DFT (r2SCAN) gives a cubic Mn23Th6(111) slab (#225) a surface energy of 1.59 J/m2. DFT (r2SCAN) gives the (100) surface of MnGe (P213) a surface energy of 1.01 J/m2. DFT (r2SCAN) gives an orthorhombic Sc2MnSe2S2(110) slab (#74) a surface energy of 0.58 J/m2. DFT (r2SCAN) predicts that an orthorhombic OsMn3V4(001) slab (#47) has a surface energy of 2.49 J/m2. DFT (r2SCAN) gives a tetragonal Nb2LaNaO7(001) slab (#119) a surface energy of 0.56 J/m2. DFT (r2SCAN) gives a tetragonal Hf3Ra4O10(001) slab (#139) a surface energy of 0.42 J/m2. DFT (r2SCAN) predicts that a monoclinic FeMnSi2(101) slab (#4) has a surface energy of 1.93 J/m2. DFT (r2SCAN) gives a hexagonal Pb3Zr5(11-20) slab (#193) a surface energy of 1.42 J/m2. DFT (r2SCAN) gives a cubic Al2Fe21B6(100) slab (#225) a surface energy of 2.55 J/m2. DFT (r2SCAN) gives the (111) surface of ZrRuZn4 (F-43m) (remark: may be polar) a surface energy of 1.79 J/m2. DFT (r2SCAN) gives a perovskite URbO3(310) slab a surface energy of 0.99 J/m2. r2SCAN+rVV10 predicts that a tetragonal HgCuTe2(110) slab (#122) has a surface energy of 0.44 J/m2. DFT (r2SCAN) predicts that a tetragonal Ba5OS4(100) slab (#79) has a surface energy of 0.45 J/m2. DFT (r2SCAN) predicts that a MoSi2-type ZnTi2(110) slab has a surface energy of 2.09 J/m2. DFT (r2SCAN) predicts that the (110) surface of Cs2HgSnSe4 (I-42m) has a surface energy of 0.16 J/m2. DFT (r2SCAN) gives the (012) surface of Hf2NiP (P21/m) (no spin) a surface energy of 1.81 J/m2. DFT (r2SCAN) gives the (10-12) surface of Nb5N6 (P63/mcm) a surface energy of 1.98 J/m2. DFT (r2SCAN) predicts that a tetragonal MgLi2GeTe4(100) slab (#82) has a surface energy of 0.36 J/m2. DFT (r2SCAN) predicts that a tetragonal Al2Pd2Ce(100) slab (#129) has a surface energy of 1.31 J/m2. DFT (r2SCAN) predicts that a tetragonal Co2HfB2(105) slab (#139) (spin polarization neglected) has a surface energy of 3.07 J/m2. DFT (r2SCAN) gives an orthorhombic Ho4BS3(010) slab (#65) a surface energy of 0.90 J/m2. DFT (r2SCAN) predicts that an orthorhombic Ni2MgSi2(112) slab (#63) (spin polarization neglected) has a surface energy of 1.26 J/m2. DFT (r2SCAN) gives a hexagonal Al5Mn(11-21) slab (#189) a surface energy of 1.14 J/m2. r2SCAN+U predicts that the (111) surface of orthorhombic manganese difluoride (MnF2) (#60) has a surface energy of 0.59 J/m2.